First-principles data

| Crystal | Symmetry | Case | Functional | Remark | Result |
|---|---|---|---|---|---|
| Nb$_{2}$N (niobium nitride) | P$\bar{3}$1m, no. 162 | In dissolved, rich limits from the elemental reference phases or the onset of spontaneous vacancy formation, neglecting secondary compound phases | RPBE on r2SCAN geometries | not checked against measurements; a lower, disordered structure isn't counted; this route is in doubt | equilibrium E$_{a}$ for interstitial diffusion from the ground-state site, Nb-rich 6.22 eV; equilibrium E$_{a}$ for interstitial diffusion from the ground-state site, N-rich 7.44 eV |
| HfB2 | P6/mmm | dissolved Ir, rich limits set by the pure elements or spontaneous vacancies, ignoring other compounds | PBEsol on r2SCAN geometries | not checked against measurements; may not be converged with the cell's size; this route is in doubt | equilibrium E$_{a}$ for interstitial diffusion from the ground-state site, Hf-rich 9.23 eV; equilibrium E$_{a}$ for interstitial diffusion from the ground-state site, B-rich 10.29 eV |
| Ta$_{4}$N$_{5}$ (tantalum nitride) | I4/m, no. 87 | Fe dissolved, rich limits from the elemental reference phases or the onset of spontaneous vacancy formation, neglecting secondary compound phases | RPBE on r2SCAN geometries | not checked against measurements; this route is in doubt | equilibrium E$_{a}$ for interstitial diffusion from the ground-state site, Ta-rich 5.21 eV; equilibrium E$_{a}$ for interstitial diffusion from the ground-state site, N-rich 5.72 eV |